{"compound": "Sn2ZnO3", "space_group": "P21/m", "method": "DFT-PBEsol", "⟨dNN⟩ (Sn site, 6-fold coordination) [Å]": 2.653}
{"compound": "tin dioxide (SnO2)", "space_group": "C2/m, No. 12", "method": "DFT-r2SCAN", "⟨dNN⟩ (Sn site, 6-fold coordination) [Å]": 2.073}
{"compound": "SrSnP2O8", "space_group": "C2/m, No. 12", "method": "DFT-r2SCAN", "⟨dNN⟩ (Sn site, 6-fold coordination) [Å]": 2.040}
{"compound": "Sn6STe5", "space_group": "C2/m, No. 12", "method": "DFT-PBEsol", "⟨dNN⟩ (Sn site, 6-fold coordination) [Å]": 3.102}
{"compound": "Mg3Zn3SnO8", "space_group": "C2/m, No. 12", "method": "DFT-r2SCAN", "⟨dNN⟩ (Sn site, 6-fold coordination) [Å]": 2.045}
{"compound": "Sn3Se4TeS", "space_group": "Cm", "method": "r2SCAN+rVV10", "⟨dNN⟩ (Sn site, 6-fold coordination) [Å]": 2.731}
{"compound": "Sn2TiSe4S2", "space_group": "C2/m, No. 12", "method": "r2SCAN+D3(BJ)", "⟨dNN⟩ (Sn site, 6-fold coordination) [Å]": 2.652}
{"compound": "ordered SnS1.75Se0.25", "space_group": "Cm, No. 8", "method": "r2SCAN+D3(BJ)", "⟨dNN⟩ (Sn site, 6-fold coordination) [Å]": 2.587}
{"compound": "HfSn2Se5Te", "space_group": "Cm, No. 8", "method": "r2SCAN+rVV10", "⟨dNN⟩ (Sn site, 6-fold coordination) [Å]": 2.757}
{"compound": "Rb2Li2SnO4", "space_group": "C2/m, No. 12", "method": "DFT-r2SCAN", "⟨dNN⟩ (Sn site, 6-fold coordination) [Å]": 2.136}
{"compound": "strontium stannate (SrSnO3)", "space_group": "C2/m, No. 12", "method": "DFT-r2SCAN", "⟨dNN⟩ (Sn site, 6-fold coordination) [Å]": 2.092}
{"compound": "SnTiSe2Te2", "space_group": "P2/m, No. 10", "method": "rVV10", "⟨dNN⟩ (Sn site, 6-fold coordination) [Å]": 2.875}
{"compound": "SnWS2Se2", "space_group": "Cm, No. 8", "method": "r2SCAN+rVV10", "⟨dNN⟩ (Sn site, 6-fold coordination) [Å]": 2.732}
{"compound": "ordered SnSe0.6Te0.4", "space_group": "C2/m, No. 12", "method": "DFT-r2SCAN", "⟨dNN⟩ (Sn site, 6-fold coordination) [Å]": 3.084}
{"compound": "NaAuSnSe2", "space_group": "P2/c, No. 13", "method": "DFT-r2SCAN", "⟨dNN⟩ (Sn site, 6-fold coordination) [Å]": 3.163}
{"compound": "Na2Cu2SnTe4", "space_group": "C2/m", "method": "DFT-r2SCAN", "⟨dNN⟩ (Sn site, 6-fold coordination) [Å]": 2.999}
{"compound": "Sn3SSe2", "space_group": "C2/m, No. 12", "method": "DFT-r2SCAN", "⟨dNN⟩ (Sn site, 6-fold coordination) [Å]": 2.976}
{"compound": "Sn3WSSe7", "space_group": "Pm", "method": "r2SCAN+rVV10", "⟨dNN⟩ (Sn site, 6-fold coordination) [Å]": 2.722}
{"compound": "CsRbThSnS4", "space_group": "P2/m", "method": "DFT-HSE06", "⟨dNN⟩ (Sn site, 6-fold coordination) [Å]": 2.959}
{"compound": "Na2Li2SnO4", "space_group": "C2/m, No. 12", "method": "DFT-r2SCAN", "⟨dNN⟩ (Sn site, 6-fold coordination) [Å]": 2.108}
{"compound": "ZrSnBr8", "space_group": "P2, No. 3", "method": "HSE06+D3", "⟨dNN⟩ (Sn site, 6-fold coordination) [Å]": 2.642}